First-principles data

GeRh$_{2}$Y$_{3}$ (space group Cmcm, no. 63)
functional: PET-MAD, harmonic, on a structure that the potential relaxed and DFT didn't
lowest Γ-point optical phonon frequency from a machine-learned potential (negative if imaginary): 41 cm⁻¹
highest Γ-point phonon frequency without LO-TO splitting (machine-learning potential): 208 cm⁻¹
lowest phonon frequency at cell-doubling wavevectors from a machine-learning potential (negative if imaginary): 21 cm⁻¹
imaginary soft-mode frequency from an ML potential (most negative value, 0 if none): 0 cm⁻¹
MLIP maximum phonon frequency: 215 cm⁻¹
⟨ω$_{ph}$⟩ (ML potential): 125 cm⁻¹

Fe$_{4}$NaSb$_{12}$ (space group R3, no. 146)
functional: DFT-r2SCAN
magnetic moment: 0.00 Bohr magnetons per atom

BeO$_{4}$W (space group F$\bar{4}$3m, no. 216)
functional: DFT-r2SCAN
atomic volume: 19.9 A^3/atom

Bi$_{4}$PoSeTe$_{4}$ (space group Pm, no. 6)
functional: rev-vdW-DF2
theoretical E$_{gap}$: 0.17 eV

Br$_{7}$Li$_{7}$MgMn$_{6}$S$_{7}$ (space group P3, no. 143)
functional: r2SCAN+U+rVV10
bulk modulus K: 39 GPa

AlC$_{2}$Ca (space group P2$_{1}$/m, no. 11)
functional: r2SCAN+rVV10
atomic volume: 13.3 A^3/atom

LiMn2Pd3 (space group Pmma)
functional: DFT-r2SCAN
maximum local magnetic moment: 4.12 μB
spontaneous magnetization: 0.00 T
magnitude of the spin polarisation P at the Fermi energy: 0.00 %
lowest energy among non-FM spin configurations, referenced to FM: -90 meV per magnetic atom

PbCl2-type CaF$_{2}$
functional: DFT-r2SCAN
ρ$_{calc}$: 3.52 g/cm³
formation energy ΔE$_{cp}$ relative to the most competing phases: 35 meV/atom
cohesive energy (E$_{coh}$): 5.49 eV per atom
lab value: CaF2 (Fm-3m): density = 3.18 g/cm³ (natural), cohesive energy = 370 kcal/mol (total bonding energy per mole of formula units)

As$_{4}$Ca$_{3}$Ga$_{3}$ (space group P2$_{1}$/m, no. 11)
functional: DFT-r2SCAN
theoretical E$_{gap}$: 0.37 eV

Mg3TaO5 (space group C2/m)
functional: DFT-r2SCAN
ρ$_{calc}$: 5.70 g/cm³
formation energy ΔE$_{cp}$ relative to the most competing phases: 200 meV/atom
cohesive energy (E$_{coh}$): 5.82 eV per atom

MgSb$_{4}$Te$_{4}$ (space group P$\bar{3}$m1, no. 164)
functional: r2SCAN+rVV10
modulus of elasticity in shear: 20 GPa
elastic modulus (E): 51 GPa

F$_{8}$GeHf (space group Pbcm, no. 57)
functional: r2SCAN+rVV10
magnetic moment: 0.00 Bohr magnetons per atom

Mn2NiGa (space group I4/mmm)
functional: DFT-r2SCAN
bulk modulus K: 118 GPa

Ti3W2B4C3 (space group P-6m2)
functional: DFT-r2SCAN
modulus of elasticity in shear: 224 GPa
elastic modulus (E): 537 GPa

InOW (space group R$\bar{3}$m, no. 166)
functional: DFT-r2SCAN
ρ$_{calc}$: 10.56 g/cm³
formation energy ΔE$_{cp}$ relative to the most competing phases: 198 meV/atom
cohesive energy (E$_{coh}$): 5.25 eV per atom
DOS at the Fermi level: 0.25 per eV per atom

Al4Ge3 (space group R-3m)
functional: DFT-r2SCAN
ρ$_{calc}$: 3.54 g/cm³
formation energy ΔE$_{cp}$ relative to the most competing phases: 84 meV/atom
cohesive energy (E$_{coh}$): 3.63 eV per atom
DOS at the Fermi level: 0.19 per eV per atom

Th2IrH3O2 (space group Immm)
functional: r2SCAN+rVV10
E$_{form}$: -1.91 eV per atom

CoCrSi$_{2}$Sm (space group P4/nmm, no. 129), (102) face
functional: DFT-r2SCAN
vacuum work function: 4.24 eV

CoBTe3 (space group P21)
functional: r2SCAN+rVV10
maximum local magnetic moment: 0.94 μB
spontaneous magnetization: 0.00 T
magnitude of the spin polarisation P at the Fermi energy: 0.00 %

Co$_{3}$MnO$_{8}$ (space group Cmmm, no. 65)
functional: DFT-r2SCAN
E$_{form}$: -1.32 eV per atom

CrNb$_{5}$O$_{4}$W (space group P4/mmm, no. 123), double counting: following, bands: pbesol, kelvin: 600
functional: PBEsol+DMFT at 600 K, paramagnetic
DMFT-calculated electronic gap of the paramagnet: 0.0 eV
long-time μ$_{loc}$ (DMFT): 2.38 μB
instantaneous on-site magnetic moment m$_{inst}$ (DMFT): 3 μB

Li2MgAs2 (space group C2/m)
functional: r2SCAN+rVV10
ρ$_{calc}$: 3.62 g/cm³
cohesive energy (E$_{coh}$): 2.89 eV per atom
DOS at the Fermi level: 0.012 per eV per atom

CuInLa$_{2}$ (space group Fm$\bar{3}$m, no. 225), (321) face
functional: DFT-PBEsol
surface energy σ: 0.87 J/m^2

BaO$_{7}$W$_{2}$ (space group C2/c, no. 15)
functional: DFT-r2SCAN
atomic volume: 13.5 A^3/atom

BaInNb2N5 (space group P212121)
functional: DFT-r2SCAN
magnetic moment: 0.00 Bohr magnetons per atom

Si$_{3}$Sr$_{3}$Y$_{2}$ (space group Fmm2, no. 42)
functional: DFT-r2SCAN
magnetic moment: 0.00 Bohr magnetons per atom

CuO$_{3}$Ru (space group P$\bar{1}$, no. 2)
functional: DFT-r2SCAN
atomic volume: 10.9 A^3/atom

N$_{5}$ScTi$_{3}$ (space group P3m1, no. 156)
functional: DFT-r2SCAN
magnetic moment: 0.00 Bohr magnetons per atom

Fe$_{3}$Hf$_{2}$LiO$_{12}$V$_{2}$ (space group R3, no. 146)
functional: r2SCAN+U
magnetic moment: 0.55 Bohr magnetons per atom

CrGe3 (space group P6/mmm)
functional: DFT-r2SCAN
E$_{form}$: 0.14 eV per atom

ZnVO3 (space group C2/c)
functional: r2SCAN+U
E$_{form}$: -2.15 eV per atom

Br$_{5}$Ga$_{3}$ (space group Cmcm, no. 63)
functional: r2SCAN+rVV10
atomic volume: 30.6 A^3/atom